First-principles data

| Compound | Symmetry | Functional | Result |
|---|---|---|---|
| Ca3PIBr2 | P4/mmm, #123 | B1WC | volume 29.6 Å³/atom |
| CaZnAg4 | F-43m, #216 | GGA-PBEsol | Drude plasma energy (mean over directions) 5.562 eV; resistivity times mean free path, ρλ (mean over directions) 11.42 10⁻¹⁶ Ω m²; Poisson's ratio (Hill average) 0.393; longitudinal speed of sound in a polycrystal 3.666 km/s; transverse speed of sound in a polycrystal 1.540 km/s; elastic Debye temperature 193.5 K |